- Nb2Mo2O11 (niobium molybdenum oxide) in R-3m, rhombohedral, Ta replacing Mo (TaMo), site fraction 1/4: optB88-vdW (remark: doubtful: it includes the strain energy of another functional's geometry) energy of substitution -0.37 eV
- Ti-Mo-Co compound Ti3Mo2Co in P4/mmm, tetragonal, (110) face, 8.7-Å-thick slab: PBEsol specific surface energy 2.39 J m-2